Crystal  Space group  Case  experiment  Method  Result
beta-divanadium nitride  P-31m  -  -  r2SCAN meta-GGA  relative spread of the superconducting gap over the Fermi surface (r2SCAN, with any SOC correction) 72 %; r2SCAN London penetration depth λ_L in the clean limit, including any SOC correction 67 nm; intrinsic coherence length ξ_0 (r²SCAN, SOC-corrected where applicable) 252 nm; λ_ep⟨(ħω)²⟩ in r²SCAN, including any correction for spin–orbit coupling 500 meV²; logarithmic average phonon frequency ω_log in r2SCAN, including any spin-orbit correction 27.4 meV
YTiB4  Cmmm  -  -  r2SCAN meta-GGA  shear modulus 175 GPa; Young's modulus 403 GPa
Al2CTe  I-42d  -  -  HSE06, on the structure from r2SCAN  HSE06 electronic dielectric constant 8.17
beta-calcium  -  -  -  Meep, on r2SCAN  365 nm extinction ratio as a wire-grid polarizer -0.5 dB; wire grid polarizer transmission (365 nm) 28 %
Ba4In2O  I4_1/amd  (112) surface plane  -  r2SCAN meta-GGA  E_vac − E_F 2.10 eV
ZnAlAsS  Pmn2_1  (010) surface plane  -  r2SCAN meta-GGA  ionization potential (IP) 5.28 eV
Ti2TaCo  Fm-3m  -  -  r2SCAN+rVV10  spin polarization of the current (negative for minority spin) -28 %; rms electron velocity at the Fermi level 3.41 10⁵ m/s; lowest intraband plasma frequency over all polarization directions 4.75 eV; ρ_0λ 8.0 10⁻¹⁶ Ω m²; resistivity–mean free path product along the most favorable axis 8.0 10⁻¹⁶ Ω m²; ρλ along the worst axis 8.0 10⁻¹⁶ Ω m²
BaNiIn2  Cmcm  (041) surface plane, NM calculation  -  r2SCAN meta-GGA  E_vac − E_F 3.05 eV
D03 triiron aluminide  -  compare: structure  band gap 0 eV (metallic, no gap)  DFT-LDA  calculated Kohn–Sham gap in the local-density approximation (LDA) 0.00 eV
delafossite LuAgO2  R-3m  -  -  G0W0 with spin-orbit coupling  calculated electronic band gap 3.93 eV
zircon-type praseodymium orthovanadate  -  -  -  r2SCAN+rVV10  cell volume per atom 14.7 A^3/atom
Ti6InBi  Pm-3  -  -  DFT (PBEsol)  cell volume per atom 17.7 A^3/atom